Ca8InAl2 [Immm] / r²SCAN / volume 32.0 Å³ per atom